BaHfAl4 in F-43m, Ti_Hf defect, substituted fraction x = 1/4 by WC -> mean density of states in a window of roughly ±0.4 eV centred on EF 0.604 states/eV per atom, spin polarisation near the Fermi level 6.80 %, M_tot per cell 2.139 μB, largest local magnetic moment (spin contribution) 1.478 μB
PdNiZn2 in Pmmm, Au_Pd defect, substituted fraction x = 1/8 by AM05 -> mean density of states in a window of roughly ±0.4 eV centred on EF 0.332 states/eV per atom
CaCo2As2 in I4/mmm, neutral As vacancy, 25-atom cell by DFT-LDA -> mean density of states in a window of roughly ±0.4 eV centred on EF 0.821 states/eV per atom, spin polarisation near the Fermi level 4.21 %, M_tot per cell 2.885 μB, largest local magnetic moment (spin contribution) 0.389 μB
WPtPd in Imm2, Pd_W× defect, 27-atom supercell, -1.2% in-plane biaxial strain, (001)-oriented in the ordered crystal's frame by DFT (PBEsol) -> mean density of states in a window of roughly ±0.4 eV centred on EF 0.619 states/eV per atom
TaWS3Te in P3m1, N_S defect (site 3 of 3), x_N = 16.7% by DFT (PBE) -> mean density of states in a window of roughly ±0.4 eV centred on EF 0.322 states/eV per atom
SnMoS4 in P2_1/m by revPBE -> mean density of states in a window of roughly ±0.4 eV centred on EF 0.256 states/eV per atom
Al4PBi2Sb in P3m1 by r2SCAN meta-GGA -> mean density of states in a window of roughly ±0.4 eV centred on EF 0.038 states/eV per atom
Cr3Si in Pm-3n by DFT-LDA -> mean density of states in a window of roughly ±0.4 eV centred on EF 0.708 states/eV per atom
Ti2NbAl9 in C2/m, Sn_Al defect (site 1 of 4), substituted fraction x = 1/18 by optB88-vdW -> mean density of states in a window of roughly ±0.4 eV centred on EF 0.330 states/eV per atom
Co3Pt2Cu3 in P4mm by r2SCAN meta-GGA -> mean density of states in a window of roughly ±0.4 eV centred on EF 0.644 states/eV per atom, spin polarisation near the Fermi level -60.16 %, largest local magnetic moment (spin contribution) 2.053 μB
Nb2CS2, Sb_S defect in a sheet, x_Sb = 12.5% by DFT-LDA -> mean density of states in a window of roughly ±0.4 eV centred on EF 0.296 states/eV per atom
WReS3Te in P2_1/m, Cl_S defect (site 3 of 3), substituted fraction x = 1/12 by rVV10 -> mean density of states in a window of roughly ±0.4 eV centred on EF 0.407 states/eV per atom
Ta2VB6 in R-3m by DFT (PBE) (remark: doubtful) -> mean density of states in a window of roughly ±0.4 eV centred on EF 0.397 states/eV per atom
TaWN2 in Pmc2_1 by AM05 -> mean density of states in a window of roughly ±0.4 eV centred on EF 0.389 states/eV per atom
TiNbAlC in P-6m2 by DFT-LDA -> mean density of states in a window of roughly ±0.4 eV centred on EF 0.362 states/eV per atom
InGaP2 in R-3m by DFT (PBE) -> mean density of states in a window of roughly ±0.4 eV centred on EF 0.466 states/eV per atom
MoPt in P-6m2, Mo_Pt× defect, biaxially strained by -1% in the (0001) plane, cell of 36 atoms by DFT (PBE) -> mean density of states in a window of roughly ±0.4 eV centred on EF 0.792 states/eV per atom
MoW2N3 in R32, Cl_N defect, substituted fraction x = 1/12 by r2SCAN meta-GGA -> mean density of states in a window of roughly ±0.4 eV centred on EF 0.446 states/eV per atom
WMo3 in P4/mmm, Nb_W defect, doped with 25% niobium and biaxially strained by +1.5% in the (001) plane by PW91 -> mean density of states in a window of roughly ±0.4 eV centred on EF 0.561 states/eV per atom
ZrAs2 (zirconium diarsenide) in Pnma, V_Zr× defect, 24-atom supercell by r2SCAN+rVV10 -> mean density of states in a window of roughly ±0.4 eV centred on EF 0.302 states/eV per atom
LiNiGa2 in Fm-3m by r2SCAN meta-GGA -> mean density of states in a window of roughly ±0.4 eV centred on EF 0.234 states/eV per atom
Mo3Sb7 (molybdenum antimonide) in Im-3m by DFT (PBE) (remark: doubtful) -> mean density of states in a window of roughly ±0.4 eV centred on EF 0.720 states/eV per atom
ZrTa2C3 in P-3m1 by r2SCAN meta-GGA -> mean density of states in a window of roughly ±0.4 eV centred on EF 0.284 states/eV per atom
CuGaTe2 (copper gallium telluride) in R3m by DFT (PBEsol) -> mean density of states in a window of roughly ±0.4 eV centred on EF 0.204 states/eV per atom